DFT results

Formula; Space group; Case; Method; Calculated energy gap [eV]
BIr; -; (11-20) slab, ca. 14 Å thick, outermost iridium exchanged for rhodium; r2SCAN meta-GGA; 0.00
ScZr2Au6; C2/m; (100) surface, 6.5 Å film; HSE12s; 0.00
NbO5V; Pmn21; -; r2SCAN+D3(BJ); 2.11
CuGaO4Sn2; C2/m; (100) surface plane, 16.9 Å thick film; HISS; 2.22